Simulation summary

With DFT-PBEsol, we obtain for Ga substituting for Ti in Rb2Cu2TiS4 (P42/mcm) (1 in 4) (remark: doubtful: the moment doesn't fit the electron count, so bands are partly filled on this k-mesh) a net spin moment of the cell of 0.848 μB and a largest spin moment on one atom of 0.082 μB.

Calculations on the (100) AlIn4PSb4 surface (Imm2) (t_film = 8.9 Å) with HLE17 yield an ionization energy of 5.8 eV.

With DFT-PBEsol, we obtain for a neutral Hf self-interstitial (Hf_{i}) in Hf2NbO8Ti (P1) (36-site supercell) a density of states within about 0.4 eV of the Fermi level of 0.310 states/eV per atom, a spin polarisation near the Fermi level of 16.84 %, a net spin moment of the cell of 1.072 μB and a largest spin moment on one atom of 0.333 μB.

With DFT-PBEsol, we obtain for SrLaPd2As2 (Imm2) an energy of formation of -1.1 eV/atom.

Calculations on Sn incorporated on the Al sublattice (Sn_{Al}) in AlSi2Ta5 (Fmmm) (1 in every 4 substituted) with r2SCAN+SOC yield a density of states within about 0.4 eV of the Fermi level of 0.260 states/eV per atom.

Calculations on Na incorporated on the Rb sublattice (Na_{Rb}) in CdCl3FRb2 (Immm) (1 in every 10 substituted) with GW (G₀W₀@r2SCAN) yield a computed widest gap near the Fermi level of 6.163 eV and a computed gap between filled and empty levels of 6.163 eV.

Calculations on Nb substituting for Hf (12-fold site) in Hf6GeAs2 (P31m) (1 in 18) with r2SCAN+D3(BJ) yield a density of states within about 0.4 eV of the Fermi level of 0.486 states/eV per atom.

Calculations on As2FeU (P4/nmm) with DFT-PBEsol (remark: doubtful) yield a largest spin moment on one atom of 0.280 μB.

Calculations on a neutral Ru self-interstitial (Ru_{i}) in CoGe2RuSr (I-4m2) (25-site supercell) with BEEF-vdW yield a density of states within about 0.4 eV of the Fermi level of 0.607 states/eV per atom.

Calculations on the (110) Ir2VZn surface (P4/mmm) (t_film = 5.9 Å) with DFT-PBEsol yield a surface energy of 2.8 J/m2.

With DFT-HSE06, we obtain for a neutral C-on-N antisite (site 2 of 5) in Nb6WC2N5 (P1) (28-atom cell) a density of states within about 0.4 eV of the Fermi level of 0.304 states/eV per atom.

With rSCAN, we obtain for a neutral Sc vacancy (V_{Sc}) in Al3IrRu2Sc3 (P-62m) (27-site supercell) a density of states within about 0.4 eV of the Fermi level of 0.558 states/eV per atom.

With DFT-r2SCAN, we obtain for the (11-20) surface of Mo2Ru4CuAl (R-3m) (6.4 Å film) a surface energy of 2.7 J/m2.

With DFT-HSE06, we obtain for the (10-10) AgIn surface (P6/mmm) (t_film = 18.1 Å) a work function of 4.0 eV.

With N12-SX, we obtain for the (100) surface of FrTl2Cl3 (I4/mmm) (4.7 Å film) an electron affinity of 1.4 eV.

With DFT-PBEsol, we obtain for CoGeIr2Ni3Si5 (Pmm2) an energy of formation of -0.5 eV/atom.

Calculations on BMg2Pt6 (Fm-3m) with TASK yield a computed band gap of 0.0 eV.

With DFT-PBEsol, we obtain for AlIn2N4Sc (I-4) a bulk modulus of 153 GPa.

Calculations on a neutral Hf vacancy (Vac_{Hf}) (next to 1 S and 5 Se) in Hf3S2Se6V (Cm) (36-site supercell) with r2SCAN+D3(BJ) yield a density of states within about 0.4 eV of the Fermi level of 0.424 states/eV per atom, a spin polarisation near the Fermi level of 21.40 %, a net spin moment of the cell of 4.247 μB and a largest spin moment on one atom of 1.201 μB.

With DFT-PBEsol, we obtain for the (110) Al3NiRh2 surface (P4/mmm) (t_film = 4.2 Å) a computed band gap of 0.0 eV.

With r2SCAN+D3(BJ), we obtain for a neutral Rh vacancy (V_{Rh}) (site 2 of 2) in PtRh3 (I4/mmm) (32-atom supercell, Pt-rich conditions) a defect formation energy of 1.6 eV.

Calculations on Au substituting for Pd in BaPdSnSi2 (I4mm) (1 in 5) with DFT-HSE06 yield a density of states within about 0.4 eV of the Fermi level of 0.283 states/eV per atom.

With DFT-PBEsol, we obtain for cesium chlorostannate (Cs2SnCl6) (P-3m1) a shear modulus (Hill average) of 4.55 GPa, a Young's modulus (Hill average) of 11.92 GPa, an elastic constant C11 of 27.98 GPa, an elastic constant C12 of 8.95 GPa and an elastic constant C13 of 3.35 GPa.

Calculations on a neutral Ti vacancy (V_{Ti}) in Co4MnTi (F-43m) (24-site supercell) with SOGGA yield a density of states within about 0.4 eV of the Fermi level of 1.187 states/eV per atom, a spin polarisation near the Fermi level of -35.25 %, a net spin moment of the cell of 33.95 μB and a largest spin moment on one atom of 3.351 μB.

Calculations on Cd2Mg2S5Zn (Imm2) with DFT-HSE06 yield a volume of 23 Å³/atom.

Calculations on Zr substituting for Ta in Ta2Co (I4/mcm) (1 in 16) with DFT-PBEsol yield a density of states within about 0.4 eV of the Fermi level of 0.933 states/eV per atom.

Calculations on Sb incorporated on the Se sublattice (Sb_{Se}) (site 1 of 2) in Mg3Se2Te (Cc) (1 in every 16 substituted) with mBJ yield a computed widest gap near the Fermi level of 1.817 eV and a computed gap between filled and empty levels of 0.896 eV.

With SevenNet-0+D3(BJ) (machine-learned potential), we obtain for a neutral S vacancy (V_{S}) in K2PbSSe (P-1) (30-atom supercell, elemental reference states) (remark: doubtful: it relaxed to a cell whose proportions differ from the given one's by over 8%) a defect formation energy of 1.5 eV.

Calculations on the (010) CoFe2Se4 surface (C2/m) (t_film = 8.7 Å) with DFT-r2SCAN (remark: doubtful) yield a density of states within about 0.2 eV of the Fermi level of 0.423 states/eV per atom, a spin polarisation near the Fermi level of -5.27 % and a largest spin moment on one atom of 2.695 μB.

With DFT-HSE06, we obtain for Pb substituting for In (site 2 of 2) in Ni6In2SnSb (P2) (1 in 6) a density of states within about 0.4 eV of the Fermi level of 0.380 states/eV per atom.

With DFT-PBEsol, we obtain for Se incorporated on the I sublattice (Se_{I}) in Br3Cu2HgI (P1) (1 in every 5 substituted) a computed widest gap near the Fermi level of 0.399 eV and a computed gap between filled and empty levels of 0.000 eV.

With DFT-HSE06, we obtain for the (010) AlCl5Y4 surface (C2/m) (t_film = 5.6 Å) a work function of 3.0 eV.